DFT results

HSE06 on r2SCAN geometries gives a Ga atom (bonded to 4 O at 1.81 to 1.86 Å) in amorphous InGaZnO4 generated with a cooling rate of 270 K/ps (non-defective cell, melt-quench realization 3) (remark: such values missed their lab check; a learned potential made the glass) a quadrupole coupling C_Q of ⁷¹Ga of -9.1 MHz.